| crystal | space group | case | functional | d_NN(B–Ta) at q = -3 [Å] | displacement of B from the lattice site in charge state -3 [Å] |
|---|---|---|---|---|---|
| ferroelectric LiTaO3 | R3c, #161 | B substitutional on O (BO) | HSE06 | 2.08 | 0.86 |